Computed values

Mg5Se4S (space group Immm) / r²SCAN / electron effective mass along b 0.32 mₑ / m_e* along a 0.32 mₑ / effective electron mass in the c direction 0.32 mₑ